Simulation summary

vdW-DF-C09 run on Hf3C2N (space group C2/m, monoclinic), +2.25% biaxial strain parallel to (010) finished: electronic density of states near the Fermi level (within about 0.4 eV) = 0.203 states/eV per atom